compound	space group	method	calculated band gap [eV]
ordered Al0.75In0.25P0.25As0.75	Cm, #8	HSE06	0.0